First-principles data

Calculations on an O atom (bonded to 2 In, 1 Ga and 1 Zn; 3.59 Å from the defect) at an O vacancy (charge 0; the missing O was bonded to 3 In and 1 Zn; nearest metals In at 1.5 Å, In at 2.0 Å, In at 2.4 Å, Zn at 2.5 Å and Zn at 3.1 Å) in amorphous InGaZnO4 with LAK on r²SCAN geometries (remark: such values missed their lab check; a learned potential made the glass) yield a quadrupole coupling C_Q of ¹⁷O of -2.84 MHz. Calculations on an O atom (bonded to 2 In, 1 Ga and 1 Zn at 1.87 to 2.44 Å) in a-In–Ga–Zn–O with cation ratio In:Ga:Zn = 1:1:2 (quenched, defect-free, sample ID 5) with r²SCAN with semicore states (remark: such values missed their lab check; a learned potential made the glass) yield a quadrupole coupling C_Q of ¹⁷O of 4.78 MHz. With HSE06 on r²SCAN geometries, we obtain for an O atom (bonded to 2 In and 2 Zn; 3.56 Å from the defect) at an O vacancy (charge 0; the missing O was bonded to 1 In and 3 Zn; nearest metals Zn at 1.7 Å, Zn at 1.8 Å, In at 2.0 Å, Zn at 2.4 Å and In at 3.3 Å) in amorphous indium zinc oxide with an atomic In:Zn ratio of 1:3 (remark: such values missed their lab check; a learned potential made the glass) a quadrupole coupling C_Q of ¹⁷O of -1.22 MHz. With LAK on r²SCAN geometries, we obtain for an O atom (bonded to 3 Ga; 3.92 Å from the defect) at an O vacancy (charge 0; the missing O was bonded to 4 Ga; nearest metals Ga at 1.4 Å, Ga at 2.0 Å, Ga at 2.1 Å, Ga at 2.2 Å and Ga at 3.4 Å) in am-Ga2O3 (remark: such values missed their lab check; a learned potential made the glass) a quadrupole coupling C_Q of ¹⁷O of 6.37 MHz.